Simulation summary

Task: estimate the BEEF-vdW result for Cu2Br3Cl (Pm) (in the Ag2Br3Cl lattice) (remark: doubtful: it relaxed to a cell whose proportions differ from the given one's by over 8%).
Answer: D(E) averaged from about 0.2 eV below to about 0.2 eV above E_F 0.491 states/eV per atom, spin polarization near the Fermi level -8.87 % and highest spin moment of any atom 0.411 μ_B

Q: What does OFR2 give for BaRu2BP (I4mm)?
A: The D(E) averaged from about 0.2 eV below to about 0.2 eV above E_F is 0.241 states/eV per atom.

Task: estimate the PBEsol+SOC result for Sc2BiSe (R-3m) (in the In2BiSe lattice).
Answer: D(E) averaged from about 0.2 eV below to about 0.2 eV above E_F 0.659 states/eV per atom and average electron speed at the Fermi level 3.496 10⁵ m/s

Task: estimate the DFT-LDA result for W4CuAl3 (P3m1).
Answer: D(E) averaged from about 0.2 eV below to about 0.2 eV above E_F 0.612 states/eV per atom

Task: estimate the HSE06 hybrid DFT result for VRu2Zn (P4/mmm) (under uniaxial strain of -1% in the [110] direction).
Answer: D(E) averaged from about 0.2 eV below to about 0.2 eV above E_F 0.466 states/eV per atom, average electron speed at the Fermi level 4.745 10⁵ m/s, ΔE vs. the undeformed cell 1.306 meV per atom and axial stress under uniaxial loading (tensile positive) -3.215 GPa

Task: estimate the HISS result for Sr2N2Cl (C2/c) (remark: doubtful: a missing or small moment may come from starting with too little spin, or none).
Answer: D(E) averaged from about 0.2 eV below to about 0.2 eV above E_F 0.128 states/eV per atom

Task: estimate the HISS result for SrAgZn2Al (Imm2).
Answer: D(E) averaged from about 0.2 eV below to about 0.2 eV above E_F 0.416 states/eV per atom

Task: estimate the r2SCAN meta-GGA result for Nb4Au3 (P6/mmm) (remark: doubtful).
Answer: D(E) averaged from about 0.2 eV below to about 0.2 eV above E_F 0.906 states/eV per atom

Task: estimate the SOGGA result for TaN (P-62m).
Answer: D(E) averaged from about 0.2 eV below to about 0.2 eV above E_F 0.096 states/eV per atom

Task: estimate the BEEF-vdW result for Ba2Zn3Ga (Pmm2).
Answer: D(E) averaged from about 0.2 eV below to about 0.2 eV above E_F 0.858 states/eV per atom

Q: What does r2SCAN meta-GGA give for SrNi2In3 (P6/mmm)?
A: The D(E) averaged from about 0.2 eV below to about 0.2 eV above E_F is 0.660 states/eV per atom, the directionally averaged bare plasma frequency is 5.236 eV, the Drude ħω_p (ab-plane component) is 4.780 eV, the ħω_p,c is 6.046 eV, the bulk resistivity × MFP, directional mean is 11.29 10⁻¹⁶ Ω m² and the ρ_0λ within the basal plane is 12.24 10⁻¹⁶ Ω m².

Task: estimate the r2SCAN meta-GGA result for RuPt (Pmma).
Answer: D(E) averaged from about 0.2 eV below to about 0.2 eV above E_F 1.511 states/eV per atom, average electron speed at the Fermi level 3.148 10⁵ m/s, directionally averaged bare plasma frequency 6.190 eV and bulk resistivity × MFP, directional mean 5.483 10⁻¹⁶ Ω m²